First-principles data

When a chemically disordered alloy of In1.792Lu0.208O3 (Ia-3, #206) is calculated with DFT-HSE06, the calculated band gap bowing parameter is 0.22 eV.

We ran r2SCAN with HSE06 band edges on Nb_Ti in zirconium titanate (P2/c, #13) (in the growth environment that most promotes this defect) (remark: further charges may be stable) and found that its energy of formation for net charge +1 with the electron chemical potential at the VBM is -3.37 eV and its energy of formation for net charge 0 with the electron chemical potential at the VBM is 0.71 eV.

When Si_V in strontium metavanadate (C2/m, #12) (in the growth environment that most promotes this defect) is calculated with r2SCAN with HSE06 band edges (remark: The perfect crystal gains by a distortion that a defect or a carrier set off in another calculation, so it is probably unstable at 0 K, and these numbers are for the undistorted form), the energy of formation for net charge +2 with the electron chemical potential at the VBM is -0.16 eV, the energy of formation for net charge 0 with the electron chemical potential at the VBM is 2.56 eV and the energy of formation for net charge -1 with the electron chemical potential at the VBM is 3.95 eV.

When Ba2GeS5 (Cm) is calculated with r2SCAN+rVV10 and r2SCAN, the hole-polaron mass m_pol is 3.0 m0.

We ran r2SCAN+rVV10 on La6Os2PtBr3 (C2/m, #12) and found that its main component V_zz of the EFG tensor at Os is -17.5 ×10²¹ V/m², its osmium electric field gradient (EFG) asymmetry parameter is 0.01, its modulus of the osmium nuclear quadrupole coupling e²Qq/h is 364 MHz and its highest pure quadrupole resonance frequency of osmium is 182 MHz.

We ran r2SCAN+rVV10 on CuS2F (C2221, #20) and found that its root-mean-square displacement of Cu along one axis at 0 K is 0.050 Å, its root-mean-square displacement of S along one axis at 0 K is 0.053 Å and its root-mean-square displacement of F along one axis at 0 K is 0.068 Å.

When Au2Zn4Sn (P42/mnm) is calculated with DFT-r2SCAN, the main component V_zz of the EFG tensor at Au is -21.7 ×10²¹ V/m², the gold electric field gradient (EFG) asymmetry parameter is 0.17, the modulus of the gold nuclear quadrupole coupling e²Qq/h is 287 MHz and the highest pure quadrupole resonance frequency of gold is 144 MHz.

When Y2MgMnO6 (C2/m, #12) is calculated with r2SCAN+SOC, the magnetic anisotropy constant K is 0.019 MJ/m³ and the magnetocrystalline anisotropy energy is 0.013 meV per magnetic atom.

When hole-type charge carriers in SrZnOSe (P63mc, #186) is calculated with HSE06+SOC, the largest ratio of power factor to scattering time at 300 K is 4.9 ×10¹⁰ W/(m K² s), the largest ratio of power factor to scattering time at 600 K is 17 ×10¹⁰ W/(m K² s) and the largest ratio of power factor to scattering time at 900 K is 31 ×10¹⁰ W/(m K² s).

When SrCa(CO3)2 (Pmc21, #26) is calculated with DFT-r2SCAN, the m*_pol (electron) is 3.7 m0.

We ran r2SCAN+rVV10 with HSE06 band edges on a Mo0.5W0.5Te2/BiTeI heterobilayer (remark: unreliable, as it has next to no gap; this method failed a lab check: barrier for holes) and found that its VBO (BiTeI − Mo0.5W0.5Te2) is -1.349 eV.

When CrCo2Pd6 (Fmmm, #69) is calculated with r2SCAN+SOC, the μ_orb of Cr (spins ∥ b) is 0.012 μ_B and the orbital moment of Cr for c-axis magnetisation is 0.022 μ_B.